Computed values

* chalcopyrite silver thiogallate (I4̄2d), B_{Ga}, substitution level 1/8: r2SCAN meta-GGA lattice constant a 5.722 Å, lattice constant c 10.15 Å, mean distance from the doped site to its 4 nearest neighbours 1.958 Å, change in volume per atom -3.435 %
* SrHgO₂, thin film exposing the (112̄0) face, ~12 Å thick, outermost Hg replaced by Zn: DFT (PBEsol) mean distance to the nearest neighbour 2.037 Å, height between the outermost atoms 9.194 Å, distance from a replaced site to the nearest atom of the rest of the film 1.755 Å